the gas-phase insertion Si(CH3)4 + SiH2 → CH3SiH2Si(CH3)2CH3 | transition-state theory with Eckart tunneling on CCSD(T)//ωB97X-D3(BJ) (remark: the same calculation in ωB97M-V missed its lab check on rates; may be far slower at low pressure) | decadic logarithm of the reaction rate constant in cm³ per molecule per second at 100 °C in the high-pressure limit: -21.0 | decadic logarithm of the reaction rate constant in cm³ per molecule per second at 200 °C in the high-pressure limit: -19.5 | decadic logarithm of the reaction rate constant in cm³ per molecule per second at 300 °C in the high-pressure limit: -18.4 | decadic logarithm of the reaction rate constant in cm³ per molecule per second at 400 °C in the high-pressure limit: -17.7
PtSi in Pnma, interstitial Si | PBEsol + dilute-defect thermodynamics (remark: not checked against measurements; the crystal distorts easily, so it may depend on the cell; a host atom left its site as it relaxed) | effective energy of formation of the defect at low temperature, stoichiometric crystal: 4.41 eV
fluorinated monoclinic HfO2(-111), with 18.3 F per nm², C atom (in C2H6In; bonded to 3 H and In; one of 2 alike) of reacted InMe3 (split into C2H6In (on F) and CH3 (on Hf)), coverage 0.76 per nm² | r2SCAN+rVV10 (remark: the surface is metastable, as it has a lower form; other products may be lower) | r(C-H): 1.09 angstrom | r(C-In): 2.12 angstrom | height h above the top non-H atom of the adsorbate-free slab: 2.3 angstrom
PO adsorbed on the Si-terminated TaSi2(10-12) surface | optB88-vdW//rev-vdW-DF2 (remark: the same calculation in rev-vdW-DF2 missed its lab check; some starts fell apart, so it may be short-lived) | formation energy w.r.t. H2O(g) + PH3(g) + H2(g): -1.33 eV
Mo(CH2CHCHCH2)3 + O2 + H2 thermal ALD of Mo on an Mo(110) substrate, reactants dosed in the order listed, doses: 10 Pa for 2 s then 100 Pa for 10 s then 100 Pa for 10 s, with 5 s purges | a mean-field microkinetic model on r2SCAN+rVV10//rev-vdW-DF2 (worse than guessing on published processes) (remark: this model missed its lab check; depends on steps whose barriers are unknown; the precursor already loosens a ligand as it lands; the model has no sink for the precursor's carbon, so any that stays limits growth; saturation is unsure, as dense layers rebuild the surface; the window has gaps) | lower bound of the atomic layer deposition temperature window, scanned over 50–400 °C: 275 °C
NH2/NH-terminated amorphous Si3N4 (4.3 NH2/nm², 4.3 NH/nm²), reaction N-H* + WF6 → N-WF5* + HF at a full inhibitor layer of acetic acid (bound by AcOH + NH2* → C2H3O2* + NH3; 4.3 per nm²), 10 Pa gas pressure, 1.16 nm² cell | transition-state theory on r2SCAN+rVV10 (remark: not checked against measurements; its edge-sharing tetrahedra may be unusually reactive; one patch of a glass that a learned potential made; the slab has a lower form; with estimated vibrations) | decadic logarithm of the rate constant for release of the gaseous product from the surface in s⁻¹ at 400 °C: 11.7 | log10 of the reaction probability per surface collision at 400 °C: -8.9
all-amorphous SiO2-on-InGaZnO4 stack, Zn atom (bonded to 4 O at 1.96 to 2.08 Å; 4.4 Å from the defect's centre; 4.1 Å into the amorphous InGaZnO4 from the interface) at a Ga vacancy with added H (charge +1; spin moment 1 μB; 2.8 Å into the amorphous InGaZnO4 from the interface) in a stack | HSE06 ΔSCF (remark: atoms' shifts narrowly missed their lab check; one small model of the interface; the mean of any spin-split line; includes a wider rearrangement of the stack) | change in the same atom's Zn 2p binding energy on introducing the defect: 0.23 eV
the aqueous cleavage of the Ge-Ge bond of Ge(GeH3)(OH)2-GeH3 (a cluster model of germanium) by water (helped by F⁻), 3 further explicit waters, etchant at 1 mol/L, direct path with no adduct | ωB97M-V/C-PCM//B3LYP-D4 (remark: this method missed its lab check; ωB97M-V's barriers for Ge and SiGe are far above those from measured etch rates) | Δ‡G at 25 °C (greatest increase from the reactants or any preceding local minimum): 107.1 kJ mol⁻¹ | log10 of the pseudo-first-order Eyring rate constant per bond in s⁻¹ at 25 °C and 1 mol/L etchant: -6.0
gas-phase reaction Sc(MeCp)3 → Sc(cyclo[C(CH2)CHCHCHCH])(MeCp) + MeCpH, MeCpH: 1-methylcyclopentadiene | ωB97M-V//PBE0-D3(BJ) (remark: this method missed its lab check on main-group barriers; the saddle lies below the separated products; a bond opens before this saddle, over an unknown barrier) | ΔH‡ at 298 K for one step: 187.7 kJ mol⁻¹
α-Ga2O3 in #167, C_Ga, net charge +1, off-centre C in the optimised geometry | DFT (PBEsol) | C–O distance for the 3 nearest O atoms among the neighbors of C and of its initial site: 1.30 angstrom | C–O bond-stretching force constant k (3 closest O among the neighbours of C and of its original site): 28.6 eV/Å² | length of the 4th to 6th shortest C···O contacts among O atoms neighboring C or its site before relaxation: 2.87 angstrom | k_stretch(C–O) for the 4th–6th closest O to C among those adjacent to it or to its initial site: -0.6 eV/Å²
WC in P-6m2, Si migration by the vacancy mechanism, on W's site, paired with a vacancy of W | RPBE on r2SCAN geometries (remark: the same calculation in r2SCAN missed its lab check) | diffusion activation energy at constant vacancy concentration: 2.52 eV
low-cristobalite SiO2(101) carrying 4.9 single (Q³) SiOH groups per 100 Å², reaction O-SiH2(NEt2)* + H → O-SiH2(NEtCHMe)* + H2 (hydrogen abstraction by a radical; following O-H* + SiH2(NEt2)2 → O-SiH2(NEt2)* + HNEt2; the grafted Si is bonded to one O of the surface), simulation box cross-sectional area: 1.63 nm2 | transition-state theory on HSE06-D3(BJ)//r2SCAN+rVV10 (remark: not checked against measurements) | log10 of the reaction rate per free site (s⁻¹) from the gas phase at 1 Torr and 100 °C: 4.8 | log10 of the reaction rate per free site (s⁻¹) from the gas phase at 1 Torr and 200 °C: 4.9 | log10 of the reaction rate per free site (s⁻¹) from the gas phase at 1 Torr and 300 °C: 4.9 | log10 of the reaction rate per free site (s⁻¹) from the gas phase at 1 Torr and 400 °C: 5.0
Hf0.75Zr0.25O2, polar orthorhombic Pca21 structure, O sublattice 1.56% vacant with no charge compensation, no applied stress, one quasirandom Hf24Zr8O63 supercell, single-domain homogeneous reversal, Pbcm-mediated, O crossing from one side of the cation planes to the other | DFT (PBEsol) (remark: the same calculation in r2SCAN+rVV10 missed its lab check; real films switch at far lower fields) | forward intrinsic coercive field (maximum-slope estimate from the switching path): 16.9 MV/cm | intrinsic coercive field from max. dE/dP along the path, backward switching: 17.2 MV/cm
surface reaction NH3* + O* ⟶ NH2* + OH* on the Ru(10-11) slab | harmonic transition-state theory on rev-vdW-DF2 (remark: this method missed its lab check on barriers) | common logarithm of the rate constant of the forward reaction in s⁻¹ per site, at 200 °C and unit coverages: 2.7 | common logarithm of the rate constant of the forward reaction in s⁻¹ per site, at 300 °C and unit coverages: 4.3 | common logarithm of the rate constant of the forward reaction in s⁻¹ per site, at 400 °C and unit coverages: 5.4 | log₁₀(k_−1/s⁻¹), reverse step, per site with θ = 1 for each reacting adsorbate, T = 300 °C: 6.2
Si2Cl6(ads) → SiCl2SiCl3(ads) + Cl(ads) on Si-terminated tetragonal MoSi2(112) | r2SCAN+rVV10//rev-vdW-DF2 (remark: the same calculation in rev-vdW-DF2 missed its lab check; the saddle is mainly another motion than the bond's breaking) | activation barrier relative to the adsorbed reactant: 0.45 eV | transition-state energy relative to the gas-phase reactant: -0.15 eV
In2O3 in the amorphous state, In atom (bonded to 5 O; 3.61 Å from the defect) at an O vacancy (charge 0; the missing O was bonded to 3 In; nearest metals In at 1.5 Å, In at 2.0 Å, In at 2.3 Å, In at 3.4 Å and In at 3.6 Å) | HSE06 on r2SCAN geometries (remark: such values missed their lab check, which had only other elements; a learned potential made the glass; it may ionize in a larger cell) | ¹¹⁵In nuclear quadrupole coupling constant (C_Q): -238 MHz